Simulation summary

Compound	Case	Functional	Remark	Result
bare Si(001)-2×1	band of the antisymmetric deformation of SiH3 bonded to Ge (2 modes per cell) at the reacting site after the step SiH4(g) → SiH3* + H* (at neighbouring atoms of two dimers in one row (bare Ge and bare Ge)), simulation cell of 2.4 nm²	r²SCAN+rVV10	the product may have lower forms	harmonic wavenumber (intensity-weighted mean) 937 cm-1; harmonic wavenumber with D in place of H 672 cm-1
In-Ga-O in the amorphous phase (In:Ga at. ratio 1:2)	O atom (bonded to 3 Ga; 2.77 Å from the defect) at interstitial H (charge -1; as H on metal; nearest metals Ga at 1.5 Å, Ga at 2.1 Å, In at 2.8 Å, Ga at 2.8 Å and In at 2.9 Å)	HSE06 on r²SCAN geometries	such values missed their lab check; a learned potential made the glass; usually not the lowest form at this charge	quadrupole coupling C_Q of ¹⁷O 5.80 MHz
gas-phase electron–BH2(CF3) collision process yielding the BH(CF3)⁺ fragment ion, a neutral H atom and 2 free electrons	-	ωB97M-V//ωB97X-D3(BJ)	not checked against measurements	thermochemical threshold energy at 0 K 13.37 eV
exit-channel complex of the gas-phase VOCl3 + BH3 → VH(O)Cl2 + BH2Cl ligand exchange	singlet spin state	ωB97M-V//ωB97X-D3(BJ)	not checked against measurements	enthalpy at 298 K relative to the separated reactants -57.0 kJ/mol